crystal & symmetry & case & theory & density of states within about 0.4 eV of the Fermi energy [states/eV per atom] \\
\hline
Li3LaNb4O12 & Im-3 & Zr substituting for Nb, 1 in 8 & vdW-DF-C09 & 0.178 \\
Sr3Ag2Ga7 & C2/m & neutral Ag vacancy, 36-atom cell & r2SCAN & 0.374 \\
intermetallic Ti6Cu5Al & P4mm, tetragonal & neutral Al_{Ti} center (site 5 of 6), 48-site supercell & PBEsol & 0.578 \\
BaIrGe3 & I4mm & Pb substituting for Ge (4-fold site), 1 in 15 & r²SCAN+rVV10 & 0.382 \\
CaY2Cu6 & P6/mmm & neutral Cu vacancy, 27-atom cell & LDA & 0.590 \\
L12 Pt3Ag & - & Re_{Ag} center, 1 in every 8 substituted & r2SCAN & 0.869 \\
CsCl-type VRu & - & Hf_{Ru} center, 12.5% Hf doping & HISS & 0.802 \\
Ta3TiVC5 & R3m & - & r²SCAN+SOC & 0.344 \\